DFT results

a free-standing (101) film of 8 cation layers cut from monoclinic (P21/c) HfO2, with 3 H2O taken up on each face per 41 Å² cell / PBEsol on r²SCAN+rVV10 geometries (remark: the same calculation in r2SCAN+rVV10 missed its lab check) / specific surface energy (mean of both faces, relative to the crystal and free H2O at 0 K): 0.0 J m-2 / [E(slab + n H2O) − E(bare slab) − n E(H2O)]/n: -1.533 eV
H3O⁺-mediated Ge–O bond hydrolysis in Ge(OH)3–OGe(OH)3 (GeO2 cluster model) in aqueous solution, extra explicit waters: 2, etchant: 1 M, mechanism: associative / r²SCAN-D4/SMD//B3LYP-D4 (remark: this method missed its lab check; probably too high, as the hydronium must stay beside the bond) / overall free-energy barrier ΔG‡ (25 °C, largest climb from the reactants or any earlier minimum): 38.5 kJ mol⁻¹ / log10 of the per-bond transition state theory rate in s⁻¹ at 25 °C in 1 M etchant: 6.0
the reaction SiH2I2* → SiH2I* + I* on Co/Si-terminated CoSi(100) precovered with 1.3 iPr-amd per nm², 1.56 nm² cell, iPr-amd: N,N'-diisopropylacetamidinate / harmonic transition-state theory on RPBE//rev-vdW-DF2 / log10(k1/s⁻¹), forward step, T = 200 °C: 6.8 / log10(k1/s⁻¹), forward step, T = 300 °C: 7.9 / log10(k1/s⁻¹), forward step, T = 400 °C: 8.7 / lg(k_rev/s⁻¹) at 300 °C, site-normalised, unit coverages: -0.8 / log10 of the reactive sticking probability at 300 °C, assuming no blocking by the layer: -8.3
In-Zn-O in the amorphous phase (In:Zn at. ratio 5:1), O atom (bonded to 3 In and 1 Zn; 3.64 Å from the defect) at an O vacancy with one H 3.7 Å away (charge -1; as H on metal; the missing O was bonded to 3 In; the metals nearest to the vacant site are In at 1.9 Å, In at 2.0 Å, In at 2.4 Å, In at 2.7 Å and Zn at 4.0 Å) / LAK on r²SCAN geometries (remark: such values missed their lab check; a learned potential made the glass; the structure isn't a minimum in HSE06; it may ionize in a larger cell; metals trap two of the electrons, and in HSE06 such forms are almost never as stable as charge +1) / nuclear quadrupole coupling constant C_Q of ¹⁷O: -2.65 MHz
amorphous Ga-Zn oxide (Ga:Zn = 1:1), O atom (bonded to 2 Ga and 1 Zn; 2.20 Å from the defect) at an O vacancy holding one H (charge -1; as H on metal; the missing O was bonded to 2 Ga and 2 Zn; nearest metals Ga at 1.1 Å, Ga at 1.7 Å, Zn at 2.3 Å, Zn at 2.4 Å and Zn at 3.5 Å) / HSE06 on r²SCAN geometries (remark: such values missed their lab check; a learned potential made the glass; metals trap two of the electrons) / nuclear quadrupole coupling constant C_Q of ¹⁷O: 5.88 MHz
In-Ga-O in the amorphous phase (In:Ga at. ratio 1:2), O atom (bonded to 1 In and 2 Ga; 3.45 Å from the defect) at interstitial H (charge -1; as H on metal; nearest metals Ga at 1.7 Å, In at 1.9 Å, Ga at 3.0 Å, Ga at 3.3 Å and In at 3.3 Å) / LAK on r²SCAN geometries (remark: such values missed their lab check; a learned potential made the glass; usually not the lowest form at this charge) / nuclear quadrupole coupling constant C_Q of ¹⁷O: 3.84 MHz
amorphous InGaZnO4 with an amorphous SiO2 overlayer, added O atom (bonded to 1 O at 1.46 Å and 1 In at 2.21 Å with an angle of 104°; 3.2 Å into the amorphous InGaZnO4 from the interface) at interstitial O (charge 0; 3.2 Å into the amorphous InGaZnO4 from the interface) in a stack / PBEsol ΔSCF on HSE06 geometries (remark: atoms' shifts narrowly missed their lab check; one small model of the interface; includes a wider rearrangement of the stack) / core-level shift (CLS) of O 1s from its mean binding energy inside the pristine (defect-free) amorphous InGaZnO4: 1.16 eV / oxygen 1s chemical shift excluding final-state screening, referred to the average photoemission line inside the amorphous InGaZnO4 film without the defect: 1.07 eV / final-state contribution to the O 1s core-level shift relative to the mean line inside defect-free amorphous InGaZnO4: 0.09 eV
hydroxyl-covered β-Ga2O3(010) slab with 5.8 terminal and 5.8 bridging OH per nm² of surface, Ga atom (in C2H5Ga; bonded to C, and to 4 O of the surface) of the adsorbed product of the step O-H* + O-GaEt2* → (O)2GaEt* + C2H6 (earlier: GaEt3 binds at O-H and loses Et as C2H6), adsorption density 0.73 nm⁻² / PBEsol ΔSCF on r²SCAN+rVV10 geometries (remark: its lab check passed, but had no case like this; the product may have lower forms) / Ga 2p3/2 binding energy shift relative to the substrate peak: -0.37 eV
a-InGaZnO4, Zn atom (bonded to 5 O; 3.48 Å from the defect) at an O vacancy holding one H (charge -1; as H on metal; the missing O was bonded to 1 In, 2 Ga and 1 Zn; nearest metals Zn at 1.9 Å, Ga at 1.9 Å, In at 2.5 Å, Ga at 2.9 Å and Ga at 3.1 Å) / r²SCAN (remark: not checked against measurements; a learned potential made the glass; it may ionize in a larger cell; metals trap two of the electrons, and in HSE06 such forms are almost never as stable as charge +1; includes a lasting rearrangement of the glass; without the cell's charged background, about 0.2 eV higher per unit of positive charge; with the core hole its sign may differ) / Zn 1s binding energy shift without final-state effects, relative to the Zn average in the defect-free film: 0.05 eV / Zn 1s binding energy shift in the initial-state approximation, relative to the same atom without the defect: 0.16 eV
In-Ga-O in the amorphous phase (In:Ga at. ratio 2:1), O atom (bonded to 2 In and 1 Ga; 3.29 Å from the defect) at an O vacancy holding one H (charge -1; as H on metal; the missing O was bonded to 2 In and 1 Ga; nearest metals In at 1.6 Å, Ga at 1.8 Å, In at 2.2 Å, In at 3.5 Å and In at 3.5 Å) / HSE06 on r²SCAN geometries (remark: such values missed their lab check; a learned potential made the glass; it may ionize in a larger cell; metals trap two of the electrons, and in HSE06 such forms are almost never as stable as charge +1) / nuclear quadrupole coupling constant C_Q of ¹⁷O: 5.84 MHz
Ti2CN (I41/amd, No. 141), vacancy-mediated migration of K, ordered compound, not a random alloy, X_Ti–V_Ti pair (X = migrating atom) / r²SCAN (remark: this method missed its lab check; diffusion in real samples may be far faster) / Ea for diffusion, equilibrium cv, vs. bulk Ti: 9.78 eV
gas-phase reaction MoCp2 + Si(OH)(CH3)(OSiH3)2 → MoH(OSi(CH3)(OSiH3)2)Cp2, second reactant: a molecular model of a silanol beside a methyl; surface modeled: a low-k organosilicate / transition-state theory with Eckart tunneling on PBE0-D3(BJ)//ωB97X-D3(BJ) (remark: not checked against measurements; needs a change of spin, so may be far slower; another path, which needs no crossing of spins, may set the rate) / log10 k (k in cm³ molecule⁻¹ s⁻¹, 100 °C, singlet path, high-pressure limit): -20.2 / log10 k (k in cm³ molecule⁻¹ s⁻¹, 200 °C, singlet path, high-pressure limit): -19.7 / log10 k (k in cm³ molecule⁻¹ s⁻¹, 300 °C, singlet path, high-pressure limit): -19.3 / log10 k (k in cm³ molecule⁻¹ s⁻¹, 400 °C, singlet path, high-pressure limit): -18.9
W on Ga's site with added H near the interface of amorphous HfO2 on amorphous InGaZnO4, 1.4 Å into the amorphous InGaZnO4 from interface 1 / HSE06 (remark: one site in one model) / spin-only total magnetic moment of the supercell, charge state 0: 2 Bohr magnetons / Hirshfeld spin on the main spin-bearing atom, W, q = 0: 1.54 Bohr magnetons
clean InP(110), etch step *In + *PH2 + HBr(g) → *In-Br + PH3(g) (HBr turning PH2 into PH3; once the site has reacted with 2 HBr), 1.47 nm² slab cell / r²SCAN+rVV10 (remark: the reference surface relaxed to a lower form) / In-Br separation at the saddle point (bond formed in the reaction): 3.05 Å / P-H separation at the saddle point (bond formed in the reaction): 2.46 Å / Br-H separation at the saddle point (bond broken in the reaction): 1.44 Å / P-In distance at the transition state, a bond that the reaction breaks, shorter of two: 2.58 Å / P-In distance at the transition state, a bond that the reaction breaks, longer of two: 3.17 Å / ν_imag of the transition state (lower bound): 106 1/cm
amorphous InGaZnO_x (In/Ga/Zn molar ratio 1/1/2), Zn atom (neighbours O at 1.89, 1.91, 1.98 and 2.38 Å; nearest metal Ga at 2.79 Å; 2.49 Å from the defect) at an O vacancy (charge +2; the missing O was bonded to 4 Zn; nearest metals Zn at 2.2 Å, Zn at 2.5 Å, Zn at 2.6 Å, Ga at 3.3 Å and Ga at 3.6 Å) / r²SCAN (remark: not checked against measurements; a learned potential made the glass; without the cell's charged background, about 0.2 eV higher per unit of positive charge; with the core hole its sign may differ) / Zn 1s binding energy shift without final-state effects, relative to the Zn average in the defect-free film: 0.89 eV / Zn 1s binding energy shift in the initial-state approximation, relative to the same atom without the defect: 0.85 eV
amorphous InGaZnO_x (In/Ga/Zn molar ratio 1/4/1), O atom (bonded to 2 Ga and 2 Zn; to 1 Ga and 2 Zn without the defect; 3.30 Å from the defect) at interstitial H (charge +1; as a hydroxyl; nearest metals Ga at 2.3 Å, In at 2.5 Å, In at 2.5 Å, Ga at 2.6 Å and Ga at 2.8 Å) / r²SCAN (remark: such values missed their lab check; a learned potential made the glass; the sign means little, as η is near 1) / nuclear quadrupole coupling constant C_Q of ¹⁷O: -3.23 MHz / quadrupole asymmetry parameter η: 0.93
ordered Mg0.5Zn0.5O (Pmc21, No. 26), Ge at the Mg position, atomically ordered alloy, each species in equilibrium with its pure elemental phase / rev-vdW-DF2 with HSE06 band edges (remark: not checked against measurements) / E_form (EF at midgap): 1.75 eV / thermodynamically stable charge state at EF = E_VBM + Eg/2: 2 e
the reaction CoH(PF3)* → CoH* + PF3* on Co/Si-terminated CoSi2(110) / harmonic transition-state theory on RPBE//rev-vdW-DF2 / log10(k1/s⁻¹), forward step, T = 200 °C: 8.0 / log10(k1/s⁻¹), forward step, T = 300 °C: 8.9 / log10(k1/s⁻¹), forward step, T = 400 °C: 9.5 / lg(k_rev/s⁻¹) at 300 °C, site-normalised, unit coverages: 2.0
SiO2(101) (α-cristobalite, 4.9 single silanols/nm²), band of the O-H stretch of OH bonded to Si (the lower in wavenumber of 2 such; one mode per cell) at the reacting site after the step O-SiMe3* + Si2Cl6 → O-Si(SiCl3)Cl2* + SiMe3Cl (earlier: SiMe3(NMe2) binds at O-H and loses NMe2 as HNMe2; SiCl3 = trichlorosilyl), 1.6 nm² per periodic cell / r²SCAN+rVV10 (remark: the product may have lower forms) / average length of the stretching bonds: 0.963 Å / axial component of the bond's Cartesian interatomic force constant: 49.2 eV/Å²
unsupported 8-cation-layer Hf0.5Zr0.5O2 (201) slab cleaved from the antipolar Pbca phase, 10.0 x 5.2 x 5.1 Å reference cell for hkl, interleaved Hf and Zr planes, top and bottom surfaces each with 6 H2O adsorbed per 75 Å² cell / r²SCAN+rVV10 (remark: not checked against measurements; some molecules are loosely bound and turn easily; sensitive to the arrangement of H) / mean Bader charge of H2O bound to no cations (at the face with the higher vacuum level): 0.00 e / mean d(cation–H2O) for H2O bonded to 1 cation on the face with higher E_vac: 2.30 Å / average net Bader charge of H2O with 1 cation neighbor at the higher-vacuum-level surface: 0.01 e
aqueous cleavage of the Si-C bond of SiF3-CH2Cl (a cluster model of a low-k film, as made or after a plasma) by HF, extra explicit waters: 3, etchant: 1 M, mechanism: associative / ωB97M-V/SMD//B3LYP-D4 (remark: this method missed its lab check) / ΔEel(separated reactants → reactant complex): -20.0 kJ mol⁻¹ / electronic energy of the first transition state relative to the separated reactants (Si-F forms, Si-O forms and H transfer): -0.3 kJ/mol / relative electronic energy of the adduct intermediate (separated reactants set to zero): -40.1 kJ mol⁻¹ / E_elec(TS2, Si–C breaking and H transfer) − E_elec(separated reactants): 62.6 kJ mol⁻¹ / electronic energy change from the isolated reactants to the product complex: -151.8 kJ mol⁻¹
elementary step Si3H8* → SiH3SiH2* + SiH3* on the Si-terminated tetragonal WSi2(112) slab bearing 4.0 N(CH3)2 species per nm², slab cell with a surface area of 1.24 nm² / optB88-vdW//rev-vdW-DF2 (remark: not checked against measurements) / ΔEr (each adsorbed species calculated separately): -0.59 eV
As2Se3 (amorphous), reaction As-Se + NH3 → As-NH2 + H-Se of one molecule with one As-Se bond, at one 2.43 Å bond picked for a low transition state and for a low product, with the attacked As bonded to 3 Se, and the leaving Se to 2 As at an angle of 91° to the bond, before the molecule comes / r²SCAN+rVV10 (remark: a learned potential made the glass) / q_Bader(attacked As): 0.51 e / QTAIM charge of the leaving Se atom: -0.35 e
monoclinic HfO2(010) between Mo(110) electrodes with 5.6 more O per nm², O atom (bonded to 1 Mo at 1.93 Å and 1 Hf at 1.98 Å with an angle of 111°; 2.4 Å from the defect's centre; 2.0 Å into the monoclinic HfO2(010) from the electrode's outer plane) at interstitial H (4.1 Å into the monoclinic HfO2(010) from the electrode's outer plane) in a stack / PBEsol ΔSCF on r²SCAN geometries (remark: atoms' shifts narrowly missed their lab check; one small model of the interface; includes a wider rearrangement of the stack; atoms move off their sites) / ΔEB(O 1s) relative to the same atom in the defect-free system: -1.10 eV / initial-state term of ΔEB(O 1s) relative to the same atom in the defect-free model: -0.35 eV / ΔEB^final(O 1s), screening term only, vs. the same atom without the defect: -0.75 eV
amorphous Co35Al65 (a-Co35Al65), melt-quench structure, spins initialised parallel, frozen ions / r²SCAN + Kubo-Greenwood on PBEsol geometries (remark: the same calculation in PBEsol missed its lab check on glasses; this functional tends to overestimate metals' moments; a learned potential made the glass) / ρ0↑ with ↑ parallel to the starting moments: 390 μΩ·cm / spin-resolved residual resistivity, spin antiparallel to the initial moments: 600 μΩ·cm
B_Ru in a-Ru80P20, averaged over the different sites / PBEsol on r²SCAN geometries (remark: the same calculation in r2SCAN missed its lab check; a learned potential made the glass; some hops differ from the host atom's; sites were chosen for an easy hop of the host's atom) / activation energy of the vacancy hop relative to that of Ru itself (difference in barriers minus vacancy binding): 0.16 eV
Ge(001) with an overlayer of GeO2, Ge atom (bonded to 4 Ge at 2.43 to 2.48 Å; 3.3 Å from the defect's centre; 5.0 Å into the Ge from the interface) at interstitial H (charge +1; 7.3 Å into the Ge from the interface) in a stack / PBEsol ΔSCF on HSE06 geometries (remark: atoms' shifts narrowly missed their lab check; one small model of the interface) / ΔEB(Ge 2p) relative to the same atom in the defect-free system: 0.29 eV / initial-state term of ΔEB(Ge 2p) relative to the same atom in the defect-free model: 0.30 eV / ΔEB^final(Ge 2p), screening term only, vs. the same atom without the defect: -0.01 eV
short-circuited metal-insulator-metal stack of Ir(110), tetragonal P42/nmc Hf0.5Zr0.5O2(100) and Ir(110), 8 cation planes thick, ordered alloy, clamped to the polar phase's lattice, pseudocubic indices, fourfold axis in the plane along the polar phase's long axis, fcc Ir strained to fit the film, abrupt single-domain model / LDA on r²SCAN+rVV10 geometries (remark: not checked against measurements) / E(capacitor) − E(same capacitor, polar film): 55 meV per formula unit / share of the energy relative to the polar capacitor due to the two interfaces and the electric field: -0.02 J m-2
diffusion of the N vacancy in bulk rock-salt TiN / PBEsol (remark: not checked against measurements) / activation energy for migration: 3.71 eV
bare r-TiO2(110) (r = rutile), ligand transfer O* + PCl3 → O-PCl2* + Cl*, which hands Cl to a top Ti atom (originally bonded to 5 O), 1.15 nm² slab cell / HSE06-D3(BJ)//r²SCAN+rVV10 (remark: not checked against measurements; its electronic state is in doubt; other bonds change too; sensitive to the slab's thickness) / reaction energy relative to the separated reactants: -1.47 eV
missing S atom in free-standing puckered monolayer SnS / dielectric-dependent range-separated hybrid r²SCAN (remark: a charge is only barely stable; such values missed their lab check) / (0/1+) CTL above the VBM: 1.24 eV / (0/1+) CTL below the CBM: 1.84 eV / Fermi-level position of the +1/0 charge-state transition, with the vacuum level as zero: -4.43 eV
clean MgO(100), Ta atom (bonded to 5 Cl, and to O of the surface) of intact adsorbed TaCl5, adsorption density 0.71 nm⁻² / PBEsol ΔSCF on r²SCAN+rVV10 geometries (remark: its lab check passed, but had no case like this; its calibration, in a metal, may not carry over; a bond of the surface opens; less sure, as electrons probably drifted into a level that the hole pulls down; less sure for a transition metal in a compound) / Ta 4f7/2 BE (vs. E_vac of the adsorbate-free surface, one-point calibration to experiment): 30.64 eV